Calculated properties

clean (10-10) surface of InN, neutral Ca atom on In's site, 1.61 nm² supercell / r²SCAN+rVV10 / average bond length between Ca in the outermost atomic layer and its host neighbors: 2.47 Å / d_mean of the Ca–host bonds, Ca in the 2nd atomic layer: 2.30 Å / ⟨d(Ca–host)⟩ for Ca in atomic layer 3: 2.31 Å / average Ca–host bond length in the fourth layer: 2.31 Å / mean distance from calcium in the sixth atomic layer to its bonded host neighbours: 2.30 Å